Simulation summary

1. 2H-MoTe₂:V (P63/mmc, [V] = 2.6×10²⁰ cm⁻³, 2% of Mo sites), ordered uncharged dopants in a bulk layered crystal, r2SCAN+rVV10-optimized lattice of the undoped material, spin-orbit effects ignored: r²SCAN on r²SCAN+rVV10 geometries (remark: the same calculation in HSE06 missed its lab check) optical effective mass along c (undoped host with as many holes in rigid bands) 1.85 m_e, optical effective mass perpendicular to c (undoped host with as many holes in rigid bands) 1.14 m_e
2. wurtzite CdS (P6₃mc) in which 2.78% of the S sites hold I, a dopant density of 5.5×10²⁰ cm⁻³, ordered doping with neutral centers, lattice parameters constrained to undoped r2SCAN+rVV10 values, excluding spin-orbit coupling: HSE06 on r²SCAN geometries (remark: this method missed its lab check) optical effective mass along c (undoped host with as many electrons in rigid bands) 0.338 m_e, optical effective mass perpendicular to c (undoped host with as many electrons in rigid bands) 0.370 m_e
3. Br-substituted 2H-WSe₂ (P63/mmc, 6.25% of the Se sublattice, 2.0×10²¹ dopants/cm³), ordered uncharged dopants in a bulk layered crystal, r2SCAN+rVV10-optimized lattice of the undoped material, spin-orbit effects ignored: TASK on r²SCAN+rVV10 geometries (remark: the same calculation in HSE06 missed its lab check) optical effective mass along c (undoped host with as many electrons in rigid bands) 0.894 m_e, optical effective mass perpendicular to c (undoped host with as many electrons in rigid bands) 0.561 m_e
4. InAlP₂ in the P-4m2 structure with 3.12% substitution of In by Zn (3.4×10²⁰ cm⁻³), ordered alloy, periodic dopants in charge state q = 0, undoped lattice parameters from r2SCAN, w/o SOC: r2SCAN (remark: the same calculation in HSE06 missed its lab check) optical effective mass along c (undoped host with as many holes in rigid bands) 0.715 m_e, optical effective mass perpendicular to c (undoped host with as many holes in rigid bands) 0.541 m_e
5. γ-InSe (R3m) doped with Cd on 3.12% of the In sites (5.3×10²⁰ cm⁻³), bulk van der Waals crystal, ordered neutral dopants on the site next to 3 Se and 1 In in the layer's lower half along z, lattice fixed at undoped-host r2SCAN+rVV10 values, 3m site, without spin-orbit coupling: TASK on r²SCAN+rVV10 geometries (remark: the same calculation in HSE06 missed its lab check; another form is close in energy, and other methods may prefer it) optical effective mass along c (undoped host with as many holes in rigid bands) 0.273 m_e, optical effective mass perpendicular to c (undoped host with as many holes in rigid bands) 1.32 m_e
6. wz-CdSe (P6_3mc) with Cl substituting on 6.25% of the Se sites, 1.1×10²¹ cm⁻³, ordered doping with neutral centers, lattice parameters constrained to undoped r2SCAN+rVV10 values, excluding spin-orbit coupling: TASK on r²SCAN geometries (remark: the same calculation in HSE06 missed its lab check) optical effective mass along c (undoped host with as many electrons in rigid bands) 0.441 m_e, optical effective mass perpendicular to c (undoped host with as many electrons in rigid bands) 0.492 m_e
7. Zn2SnO4 (P4122) with W on 12.5% of the Zn sites (3.1×10²¹ cm⁻³), periodic array of neutral dopants, site beside 6 O, at the undoped r2SCAN lattice, site symmetry 2, no spin-orbit coupling: TASK on r²SCAN geometries (remark: the same calculation in HSE06 missed its lab check) optical effective mass along c (undoped host with as many electrons in rigid bands) 0.599 m_e, optical effective mass perpendicular to c (undoped host with as many electrons in rigid bands) 0.630 m_e
8. 2H-MoTe₂:Ta (P63/mmc, [Ta] = 5.4×10²⁰ cm⁻³, 4.17% of Mo sites), ordered uncharged dopants in a bulk layered crystal, r2SCAN+rVV10-optimized lattice of the undoped material, spin-orbit effects ignored: LAK on r²SCAN+rVV10 geometries (remark: the same calculation in HSE06 missed its lab check) optical effective mass along c (undoped host with as many holes in rigid bands) 1.98 m_e, optical effective mass perpendicular to c (undoped host with as many holes in rigid bands) 0.984 m_e
9. rhombohedral InGaZnO₄ (R3m) with Ge substituting for 11.1% of the Zn (1.4×10²¹ dopants per cm³), periodically doped crystal, Ga and Zn segregated by layer, neutral dopants in a C_s configuration, cell held at the pristine r2SCAN size and shape, no spin-orbit interaction: LAK on r²SCAN geometries (remark: the same calculation in HSE06 missed its lab check) optical effective mass along c (undoped host with as many electrons in rigid bands) 0.957 m_e, optical effective mass perpendicular to c (undoped host with as many electrons in rigid bands) 0.535 m_e
10. InGaZnO4 (R3m) with W on 4% of the Zn sites (4.9×10²⁰ cm⁻³), crystal with Ga and Zn in separate layers, periodic array of neutral dopants, at the undoped r2SCAN lattice, site symmetry 3m, no spin-orbit coupling: LAK on r²SCAN geometries (remark: the same calculation in HSE06 missed its lab check) optical effective mass along c (undoped host with as many electrons in rigid bands) 0.426 m_e, optical effective mass perpendicular to c (undoped host with as many electrons in rigid bands) 0.412 m_e
11. 2H-WSe2 (P63/mmc) with Cl on 6.25% of the Se sites (2.0×10²¹ cm⁻³), bulk layered crystal, periodic array of neutral dopants, at the undoped r2SCAN+rVV10 lattice, no spin-orbit coupling: TASK on r²SCAN+rVV10 geometries (remark: the same calculation in HSE06 missed its lab check) optical effective mass along c (undoped host with as many electrons in rigid bands) 0.894 m_e, optical effective mass perpendicular to c (undoped host with as many electrons in rigid bands) 0.561 m_e
12. InAlP₂ (P-4m2) with 6.25% of the P sites occupied by Se (1.4×10²¹ cm⁻³), ordered alloy, periodic dopants in charge state q = 0, undoped lattice parameters from r2SCAN, w/o SOC: r2SCAN (remark: the same calculation in HSE06 missed its lab check) optical effective mass along c (undoped host with as many electrons in rigid bands) 0.370 m_e, optical effective mass perpendicular to c (undoped host with as many electrons in rigid bands) 0.497 m_e
13. 2H-MoS₂:V (P63/mmc, [V] = 5.8×10²⁰ cm⁻³, 3.12% of Mo sites), ordered uncharged dopants in a bulk layered crystal, r2SCAN+rVV10-optimized lattice of the undoped material, spin-orbit effects ignored: TASK on r²SCAN+rVV10 geometries (remark: the same calculation in HSE06 missed its lab check) optical effective mass along c (undoped host with as many holes in rigid bands) 1.05 m_e, optical effective mass perpendicular to c (undoped host with as many holes in rigid bands) 0.727 m_e
14. 2H-WSe₂:Br (P63/mmc, [Br] = 3.2×10²⁰ cm⁻³, 1% of Se sites), ordered uncharged dopants in a bulk layered crystal, r2SCAN+rVV10-optimized lattice of the undoped material, spin-orbit effects ignored: r²SCAN on r²SCAN+rVV10 geometries (remark: the same calculation in HSE06 missed its lab check) optical effective mass along c (undoped host with as many electrons in rigid bands) 0.511 m_e, optical effective mass perpendicular to c (undoped host with as many electrons in rigid bands) 0.562 m_e
15. InAlP2 (P-4m2) with Si on 12.5% of the Al sites (1.4×10²¹ cm⁻³), ordered alloy, periodic array of neutral dopants, at the undoped r2SCAN lattice, no spin-orbit coupling: HSE06 on r²SCAN geometries (remark: this method missed its lab check) optical effective mass along c (undoped host with as many electrons in rigid bands) 0.365 m_e, optical effective mass perpendicular to c (undoped host with as many electrons in rigid bands) 0.487 m_e
16. tungsten-doped Zn₂SnO₄ (P₄₁₂₂) with W substituting on 6.25% of Sn sites (7.7×10²⁰ cm⁻³), periodically repeated neutral dopants, lattice constants fixed at the undoped r2SCAN values, no SOC: TASK on r²SCAN geometries (remark: the same calculation in HSE06 missed its lab check; dopant states pin the Fermi level, so the carrier count is an estimate) optical effective mass along c (undoped host with as many electrons in rigid bands) 0.363 m_e, optical effective mass perpendicular to c (undoped host with as many electrons in rigid bands) 0.356 m_e
17. InGaZnO₄:Zr (R3m) at a doping concentration of 4.9×10²⁰ cm⁻³ (4% of Zn replaced), crystalline, separate Ga and Zn layers, periodic dopants (q = 0), undoped r2SCAN cell, w/o SOC: TASK on r²SCAN geometries (remark: the same calculation in HSE06 missed its lab check) optical effective mass along c (undoped host with as many electrons in rigid bands) 0.444 m_e, optical effective mass perpendicular to c (undoped host with as many electrons in rigid bands) 0.415 m_e
18. Zn₂SnO₄ (P₄₁₂₂) doped with 1.5×10^21 cm^-3 Hf on Zn sites (6.25% substitution), ordered neutral dopants, site CN = 6 (O neighbors), undoped-host lattice (r2SCAN), site sym. 2, w/o SOC: HSE06 on r²SCAN geometries (remark: this method missed its lab check; another form is close in energy, and other methods may prefer it) optical effective mass along c (undoped host with as many electrons in rigid bands) 0.556 m_e, optical effective mass perpendicular to c (undoped host with as many electrons in rigid bands) 0.573 m_e
19. γ-InSe (R3m) doped with Br on 3.12% of the Se sites (5.3×10²⁰ cm⁻³), bulk layered crystal, ordered array of neutral dopants, site bonded to 3 In in the upper half of its layer (along z), undoped r2SCAN+rVV10 lattice, site symmetry 3m, no SOC: LAK on r²SCAN+rVV10 geometries (remark: the same calculation in HSE06 missed its lab check; another form is close in energy, and other methods may prefer it) optical effective mass along c (undoped host with as many electrons in rigid bands) 0.324 m_e, optical effective mass perpendicular to c (undoped host with as many electrons in rigid bands) 0.370 m_e
20. Si₃Ge in the P-4m2 structure with 1.04% substitution of Si by B (3.8×10²⁰ cm⁻³), ordered alloy, neutral dopants repeated periodically, site with 4 Si neighbors, r2SCAN lattice constants of the undoped host, site symmetry -42m, SOC neglected: TASK on r²SCAN geometries (remark: the same calculation in HSE06 missed its lab check; another form is close in energy, and other methods may prefer it) optical effective mass along c (undoped host with as many holes in rigid bands) 0.293 m_e, optical effective mass perpendicular to c (undoped host with as many holes in rigid bands) 0.296 m_e